DFT results

Within DFT-r2SCAN, InAlP2(P-4m2):S_P 6.25%, 1.4×10²¹ cm⁻³ (neutral dopants arranged periodically in an ordered alloy, fixed undoped r2SCAN cell, without spin-orbit interaction) (remark: the same calculation in HSE06 missed its lab check) is found to have an optical effective mass (undoped host with as many electrons in rigid bands) of 0.446 m_e and a unscreened plasma energy (undoped host with as many electrons in rigid bands) of 2.05 eV.

an antiparallel bilayer of boron phosphide in Ab Ba stacking (anion positions in capital letters, lowest atomic plane first) was studied in rev-vdW-DF2 (remark: not checked against measurements), where its interlayer spacing between the facing atomic planes equals 3.952 Å and its interlayer breathing mode of rigid layers equals 63.1 cm-1.

the reaction TiCp(NH)Cl3* + H* → TiCp(NH)Cl2* + HCl* on N/Ti-terminated TiN(100) was studied in harmonic transition-state theory on RPBE//rev-vdW-DF2 (remark: a reactant or product has no intact minimum), where its log10 of the forward rate constant in s⁻¹ (200 °C, per site at unit coverages) equals -4.7, its log10 of the forward rate constant in s⁻¹ (300 °C, per site at unit coverages) equals -1.6 and its log10 of the forward rate constant in s⁻¹ (400 °C, per site at unit coverages) equals 0.6.

a shorted capacitor of polar (Pca21) Hf0.5Zr0.5O2 (001) between O-ended RuO2(100) electrodes (8 cation planes thick, ordered alloy, rutile RuO2 strained to fit the film, abrupt single-domain model, polarization counted from cubic fluorite, with 1 O added for each outermost cation at its top interface, polarized away from the top interface) was studied in LDA on r2SCAN+rVV10 geometries (remark: the same calculation in HSE06 missed its lab check; sensitive to spin), where its electron barrier (interface that the polarization points away from) equals 3.37 eV, its electron barrier (interface that the polarization points toward) equals 1.68 eV, its hole barrier (interface that the polarization points away from) equals 0.62 eV and its hole barrier (interface that the polarization points toward) equals 2.31 eV.

Within DFT-r2SCAN, an N vacancy near the interface of a SiO2 layer on the polar faces of GaN (depth 3.2 Å in GaN, interface 2 = N-polar (000-1) GaN meeting SiO2, 4 Ga nearest neighbours) (remark: one site in one model; a metastable level in HSE06; not converged with the cell's size; the same calculation in HSE06 missed its lab check) is found to have a transition level above valence band of GaN (+3/+2) of 0.35 eV and a transition level above valence band of GaN (+2/+1) of 0.25 eV.

adsorbed Ru(CO)5 on Ru(0001) with preadsorbed CO at 3.8 per nm² (supercell area of 1.59 nm²) was studied in r2SCAN+rVV10//rev-vdW-DF2 (remark: the same calculation in rev-vdW-DF2 missed its lab check on clean surfaces; a ligand is bound by another atom than usual; it may split as it lands; an adsorbed state may be short-lived), where its change in adsorption energy from the clean surface (positive if weaker) equals 0.38 eV.

(100) cleavage with Si replacing Fe atoms at the fracture plane in Fe (space group Im-3m) (Si coverage 3.22 atoms nm⁻² or 1 per 4 primitive 1×1 cells, no net cell charge, cleavage through a 1.39 Å interlayer gap) was studied in RPBE on rescaled PBEsol geometries (remark: the same calculation in PBEsol missed its lab check), where its change in the relaxed work of separation per Si atom (its segregation energy from the crystal to the new surface, negative if it embrittles) equals -0.41 eV and its relative change in the relaxed work of separation (from the pure crystal's) equals -4.5 %.

A surface Cl atom (bonded to Si, and to Al of the adsorbate; level with the adsorbate-free surface's top heavy atom) beside reacted AlMe2Cl (split into CH3AlCl2 (with Cl from the slab, on Cl) and CH3 (on Si)) on Cl-covered α-cristobalite SiO2(101) (Cl coverage = 4.9 nm⁻²) (adsorbate coverage of 0.61 per nm²) was studied in PBEsol ΔSCF on r2SCAN+rVV10 geometries (remark: its lab check passed, but had no case like this; other products may be lower), where its core-level Cl 2p3/2 binding energy (from the vacuum level of the adsorbate-free surface, calibrated to one measured line) equals 206.45 eV.

The band of the bend of OH bonded to two Hf (the 3rd highest in wavenumber of 3 such; 4 modes per cell) on hydroxylated (001) face of monoclinic-phase HfO2 with bridge-bonded OH at an areal density of 7.6 nm⁻² (1.1 nm² surface cell) was studied in DFT-PBEsol (remark: not checked against measurements; less sure, as it couples to atoms that were held; rough, from few k-points), where its infrared intensity (per cell, summed over both in-plane directions) equals 1900 km/mol.

Within HISS, a P substitutional on Si next to C on the Si site (P(Si)–C(Si)) in 4H-SiC (space group P63mc) (on two quasi-cubic Si lattice sites, total spin moment 1 μB in the 0 charge state and 0 μB in the -1 charge state) (remark: one charge is never the lowest (negative U); such values missed their lab check) is found to have a vertical photoionization energy (electron release from charge -1) of 1.26 eV and a vertical emission energy if radiative (hole capture at charge -1) of 2.42 eV.

Within r2SCAN+rVV10, a surface Ti atom (bonded to 5 O, and to F of the adsorbate; 0.7 Å below the adsorbate-free surface's top heavy atom; one of 2 alike) beside intact adsorbed ClF3 on pristine anatase TiO2(101) (adsorbate coverage of 0.86 per nm²) (remark: at best metastable, as a reacted form is lower) is found to have a shortest bond length Ti-O of 1.82 Å, a longest bond length Ti-O of 2.05 Å and a bond length Ti-F (to the adsorbate) of 2.18 Å.

Within rev-vdW-DF2, the elementary step Si3H8* → SiH3SiHSiH3* + H* on the F-precovered (10.1 per nm²) Si-terminated RhSi(011) surface of MnP type, axes b < a < c (supercell area of 1.58 nm²) (remark: this method missed its lab check on clean surfaces' barriers; the surface itself rearranges; the layer rearranges into a lower form than its reference; the layer has a lower arrangement that the search missed; counts from the reactant's rearranged layer; the top may be too high, as its layer is in a higher form than the reactant's; may include a further rebuilding of the surface; DFT didn't follow the whole path) is found to have an activation barrier from the adsorbed reactant of 0.16 eV.

Al diffusion along the Σ19 (331)[1-10] symmetric tilt grain boundary in fcc Cu was studied in DFT-PBEsol (remark: the same calculation in r2SCAN missed its lab check), where its migration barrier of the pair of substitutional Al and a vacancy on Cu sites (along [1-10]) equals 0.64 eV, its migration barrier of the pair of substitutional Al and a vacancy on Cu sites (along [11-6]) equals 0.66 eV, its migration barrier of the Al interstitial or interstitialcy (along [1-10]) equals 0.52 eV and its migration barrier of the Al interstitial or interstitialcy (along [11-6]) equals 0.68 eV.

Within rev-vdW-DF2, Ga substituting for one Si atom in the outermost layer of the Mo/Si-terminated tetragonal MoSi2(110) surface (remark: this method missed its lab check on pure metals) is found to have a substitution energy (Ga taken from gaseous GaH3 minus 3/2 H2, Si returned to solid Si) of -1.44 eV and a segregation energy (from the like site 4.5 Å deep, negative if this site is favored) of -0.58 eV.

Within DFT-r2SCAN, amorphous LaAlO3 with one added Sn atom (charge state +4, averaged over the lowest-energy site in each cell) (remark: a learned potential made the glass) is found to have a Bader charge of Sn of 2.50 e and a net spin moment of 0.0 μB.

the gas-phase Ni(C2H5)Cl···Zn(C2H5)2 adduct formed prior to ligand exchange to Ni(C2H5)2 and Zn(C2H5)Cl (S = 0) was studied in PW6B95-D3(BJ)//ωB97X-D3(BJ) (remark: not checked against measurements), where its enthalpy at 298 K relative to the separated reactants equals -63.2 kJ/mol.

A Ga substitutional on Hf next to an Al substitutional on Hf (Ga(Hf)–Al(Hf)) in ZrHfO4 (space group Pc) (polar orthorhombic phase, Hf and Zr in alternate (001) planes, charge -1, spin 1/2, about C1 symmetry, nucleus: Hf with 7 O at 2.05 to 2.30 Å, 3.59 Å from the atom with the most spin) was studied in DFT-HSE06 (remark: this charge is never the stable one; the isotropic part lacks core polarization), where its principal ¹⁷⁷Hf hyperfine value (smallest in size) equals -6.33 MHz, its principal ¹⁷⁷Hf hyperfine value (middle in size) equals -7.81 MHz and its principal ¹⁷⁷Hf hyperfine value (largest in size) equals -7.84 MHz.

Within HSE06 ΔSCF on r2SCAN geometries, a Ti substitutional on Ge (Ti(Ge)) in quartz-type GeO2 (charge 0, atom: Ge with 4 O at 1.74 to 1.76 Å, 3.2 Å from the defect) (remark: such values missed their lab check) is found to have a core-level Ge 2p binding-energy shift (relative to the perfect crystal) of -0.14 eV.

A Sr substitutional on Nb (Sr(Nb)) in rhombohedral NbLiO3 (space group R3c) (μi = μi(pure element) for every species) was studied in DFT-HSE06 (remark: a hybrid suits this metal reservoir poorly; not checked against measurements), where its formation energy with Fermi level in mid gap equals 5.41 eV, its most stable charge with Fermi level in mid gap equals -3 e, its formation energy with Fermi level at valence band top (charge +3) equals 2.33 eV, its formation energy with Fermi level at valence band top (charge +1) equals 5.40 eV, its formation energy with Fermi level at valence band top (charge -1) equals 9.02 eV and its formation energy with Fermi level at valence band top (charge -3) equals 13.10 eV.

tetragonal (P42/nmc) ZrO2 co-doped with 12.5 at.% La and 6.25 at.% W (cation basis) (σ = 0, single SQS configuration, Zr26La4W2O64) was studied in DFT-HSE06 (remark: not checked against measurements; the tetragonal cell is distorted, and is tetragonal only on average), where its calculated band gap (counting any defect levels) equals 4.64 eV.

An O atom (in C2H6GaO3; bonded to O and C) of the adsorbed product of the step O-GaMe2* + O3 → O-GaMe(OOOMe)* (earlier: GaMe3 binds at O-H and loses Me as CH4) on hydroxyl-covered β-Ga2O3(010) slab with 5.8 terminal and 5.8 bridging OH per nm² of surface (adsorbate coverage of 0.73 per nm²) was studied in r2SCAN ΔSCF on r2SCAN+rVV10 geometries (remark: its lab check passed, but had no case like this; the product may have lower forms; less sure, as electrons probably drifted into a level that the hole pulls down), where its core-level O 1s binding energy (from the vacuum level of the adsorbate-free surface, calibrated to one measured line) equals 538.82 eV, its core-level O 1s binding-energy shift (relative to the substrate's own line) equals 3.08 eV and its final-state (screening) part of the O 1s shift (relative to the substrate's own line) equals 0.75 eV.

the aqueous cleavage of the Si-O bond of SiF3-OAl(OH)3⁻ (a cluster model of a silicate of Al) by HF (3 further explicit waters, etchant at 1 mol/L, associative path) was studied in r2SCAN-D4/SMD//B3LYP-D4 (remark: this method missed its lab check; the change with temperature is unreliable; the metal has fewer neighbors than in many solids, so may react far more easily than its film; the metal may hold too few waters; forms with a further bridge, which can be much lower, were left out), where its log10 of the Eyring rate per bond in s⁻¹ (80 °C, 1 mol/L of etchant) equals 8.2.

Ca on La's site next to interstitial H in rhombohedral LaAlO3 (space group R-3c) (charge 0, atom: O with 1 H at 0.99 Å, 2 Al at 1.95 to 2.05 Å and 3 La at 2.55 to 2.94 Å, 1.0 Å from the defect) was studied in HSE06 ΔSCF on r2SCAN geometries (remark: such values missed their lab check), where its core-level O 1s binding-energy shift (relative to the perfect crystal) equals 2.24 eV.

the product complex of the gas-phase ligand exchange V(N(CH3)2)4 + AlH3 → VH(N(CH3)2)3 + AlH2(N(CH3)2) (spin multiplicity 2) was studied in ωB97X-D3(BJ), where its Al-N distance (bond that the reaction forms) equals 1.91 Å and its Al-N Mayer bond order (bond that the reaction forms) equals 0.66.